formula & system & functional & remark & result \\
\hline
Si(001)-(2×1):H surface, apart from the reacting sites & reaction SiH3CH3(g) → SiH2CH3* + H* (dissociative adsorption) at neighbouring atoms of two dimers in one row (bare Si and bare Si), 2.36 nm² surface cell & transition-state theory on RPBE//r²SCAN+rVV10 & r2SCAN+rVV10 missed its lab check on barriers & log₁₀ of the rate of crossing the barrier from the gas, per free site, in s⁻¹, at p = 1 Torr and T = 400 °C 0.8; log₁₀ of the rate of crossing the barrier from the gas, per free site, in s⁻¹, at p = 1 Torr and T = 600 °C 1.2; log₁₀ of the rate of crossing the barrier from the gas, per free site, in s⁻¹, at p = 1 Torr and T = 800 °C 1.4; log₁₀ of the rate of crossing the barrier from the gas, per free site, in s⁻¹, at p = 1 Torr and T = 1000 °C 1.6 \\
amorphous SiO2 with 1.4 free OH per nm² & etch step (*O)2SiF2 + HCl(g) → (*O)SiClF2 + *OH (HCl breaking the Si-O back bond; once the site has reacted with 1 HF), at the Si that starts bonded to F at 1.58, F at 1.58, O at 1.59 and O at 1.60 Å, whose 1.60 Å bond breaks, 1.45 nm² cell & transition-state theory on r²SCAN+rVV10 & this method missed its lab check on barriers; one patch of a glass that a learned potential made; one site of one small amorphous model; the surface is metastable, as it has a lower form & base-10 logarithm of the reaction rate in s⁻¹ per unoccupied site, starting from the gaseous reactant at 1 Torr and 25 °C -11.8; base-10 logarithm of the reaction rate in s⁻¹ per unoccupied site, starting from the gaseous reactant at 1 Torr and 250 °C -5.8; base-10 logarithm of the reaction rate in s⁻¹ per unoccupied site, starting from the gaseous reactant at 1 Torr and 600 °C -2.5; log10 k (k in s⁻¹, reaction from the adsorbed state, 25 °C) -7.5; log10 k (k in s⁻¹, reaction from the adsorbed state, 250 °C) 0.6; log10 k (k in s⁻¹, reaction from the adsorbed state, 600 °C) 4.9 \\